Computed values

HSE gives hemusite (MoSnCu6S8) (at a pressure of 2 GPa) a conduction-band effective mass of 2.02 m_e.